Calculated properties

amorphous In-Ga-Zn-O (In:Ga:Zn = 1:4:1), O atom (bonded to 2 In and 1 Ga; 3.24 Å from the defect) at an O vacancy holding one H (charge -1; as H on metal; the missing O was bonded to 1 In and 2 Ga; nearest metals Ga at 1.5 Å, In at 1.6 Å, Ga at 2.3 Å, Ga at 3.3 Å and Zn at 3.6 Å) / HSE06 on r2SCAN geometries (remark: such values missed their lab check; a learned potential made the glass; metals trap two of the electrons, and in HSE06 such forms are almost never as stable as charge +1) / ¹⁷O quadrupole coupling constant (C_Q) 5.81 MHz
amorphous InGaZnO4, O atom (bonded to 1 Ga and 2 Zn; 3.64 Å from the defect) at interstitial H (charge +1; as a hydroxyl; nearest metals In at 2.5 Å, Ga at 2.5 Å, Zn at 2.5 Å, In at 2.5 Å and In at 3.0 Å) / LAK on r2SCAN geometries (remark: such values missed their lab check; a learned potential made the glass; the sign means little, as η is near 1) / ¹⁷O quadrupole coupling constant (C_Q) -2.76 MHz